{"compound": "HfZr3O8", "space_group": "I-42m", "method": "DFT-PBEsol", "remark": "doubtful: it includes the strain energy of another functional's geometry", "enthalpy of mixing ΔH_mix from the P42/nmc end members ZrO2 and HfO2 [meV/atom]": 0.184}
{"compound": "Hf3ZrO8", "space_group": "I-42m", "method": "DFT-PBEsol", "remark": "doubtful: it includes the strain energy of another functional's geometry", "enthalpy of mixing ΔH_mix from the P42/nmc end members ZrO2 and HfO2 [meV/atom]": 0.170}